Computed values

crystal & system & functional & remark & q for E_VBM ≤ EF ≤ E_CBM in a-In₃GaZn₂O₈ [e] \\
\hline
H interstitial near the amorphous HfO₂/amorphous In₃GaZn₂O₈ interface & 2.9 Å into the amorphous HfO2 from interface 2, bonded to 1 O at charge +1, bonded to 2 Hf + 1 Zn at charge -1 & TASK & one site in one model; shallow levels aren't counted & 1 \\
H interstitial near the amorphous Al₂O₃/amorphous In₃GaZn₂O₈ interface & 0.5 Å into the amorphous Al2O3 from interface 2, bonded to 1 O at charge +1, bonded to 1 In + 1 Zn at charge -1 & HSE & one site in one model; shallow levels aren't counted; its depth differs with its charge & 1 \\